[transition-state theory on PBE0-D3(BJ)] gas-phase reaction Fe(hfac)3 + H2O → Fe(OH)(hfac)2 + Hhfac, hfac: hexafluoroacetylacetonato (remark: not checked against measurements; the saddle lies below the separated products; a ground state's spin is unsure; the barrier from the reactants' complex may be much higher): decadic logarithm of the rate per molecule (s⁻¹) at T = 200 °C with 100 Pa of the co-reactant = -5.2, decadic logarithm of the rate per molecule (s⁻¹) at T = 300 °C with 100 Pa of the co-reactant = -3.8, decadic logarithm of the rate per molecule (s⁻¹) at T = 400 °C with 100 Pa of the co-reactant = -2.9
[transition-state theory on r2SCAN-D4//PBE0-D3(BJ)] gas-phase reaction Nb(NtBu)(NEt2)3 + HF → Nb(NtBu)F(NEt2)2 + HNEt2 (remark: not checked against measurements; the reactants first form a complex; the barrier from the reactants' complex may be much higher; at the collision or kT/h limit): decadic logarithm of the rate per molecule (s⁻¹) at T = 200 °C with 100 Pa of the co-reactant = 6.9
[transition-state theory on PBE0-D3(BJ)] gas-phase reaction AlH3 + H2O → AlH2(OH) + H2 (remark: not checked against measurements; the reactants first form a complex; the barrier from the reactants' complex may be much higher): decadic logarithm of the rate per molecule (s⁻¹) at T = 200 °C with 100 Pa of the co-reactant = 6.8, decadic logarithm of the rate per molecule (s⁻¹) at T = 300 °C with 100 Pa of the co-reactant = 6.2, decadic logarithm of the rate per molecule (s⁻¹) at T = 400 °C with 100 Pa of the co-reactant = 5.8
[transition-state theory on r2SCAN-D4//PBE0-D3(BJ)] the gas-phase reaction TaMe5 + H2O → TaMe4(OH) + CH4 (remark: not checked against measurements; the barrier from the reactants' complex may be much higher): decadic logarithm of the rate per molecule (s⁻¹) at T = 200 °C with 100 Pa of the co-reactant = 2.0, decadic logarithm of the rate per molecule (s⁻¹) at T = 300 °C with 100 Pa of the co-reactant = 2.0, decadic logarithm of the rate per molecule (s⁻¹) at T = 400 °C with 100 Pa of the co-reactant = 2.1